Computed values

r2SCAN+rVV10 gives Au2ZrOSe4 (P1) a ρ$_{calc}$ of 7.10 g/cc, an energy relative to competing phases of 58 meV per atom and an E$_{coh}$ per atom of 4.42 eV per atom. r2SCAN+U gives AuCrF$_3$ (P1, triclinic) a ρ$_{calc}$ of 7.76 g/cc, an energy relative to competing phases of 72 meV per atom and an electronic density of states at the Fermi level N(E$_F$) of 0.07 per eV per atom. DFT (r2SCAN) gives Hf$_2$NbIn (P4/mmm, tetragonal) a ρ$_{calc}$ of 11.26 g/cc, an energy relative to competing phases of -5 meV per atom, an E$_{coh}$ per atom of 5.60 eV per atom and an electronic density of states at the Fermi level N(E$_F$) of 0.83 per eV per atom. DFT (r2SCAN) gives IrSiO4 (P21) a ρ$_{calc}$ of 6.91 g/cc, an energy relative to competing phases of 78 meV per atom, an E$_{coh}$ per atom of 5.77 eV per atom and an electronic density of states at the Fermi level N(E$_F$) of 0.26 per eV per atom. DFT (r2SCAN) gives Ni$_3$Ga$_2$Ge (Pmma, orthorhombic) a ρ$_{calc}$ of 7.76 g/cc, an energy relative to competing phases of -5 meV per atom, an E$_{coh}$ per atom of 4.28 eV per atom and an electronic density of states at the Fermi level N(E$_F$) of 0.49 per eV per atom. r2SCAN+rVV10 gives CBi (P-3m1, trigonal) (no spin) a ρ$_{calc}$ of 7.83 g/cc, an E$_{coh}$ per atom of 5.08 eV per atom and an electronic density of states at the Fermi level N(E$_F$) of 0.074 per eV per atom. DFT (r2SCAN) predicts that Be$_4$Al$_4$C$_5$ (P-3m1, trigonal) has a ρ$_{calc}$ of 2.79 g/cc, an energy relative to competing phases of 48 meV per atom and an E$_{coh}$ per atom of 5.41 eV per atom. r2SCAN+rVV10 gives LaBi$_2$ScO$_6$ (Pc, monoclinic) a ρ$_{calc}$ of 7.83 g/cc, an energy relative to competing phases of 75 meV per atom and an E$_{coh}$ per atom of 5.61 eV per atom.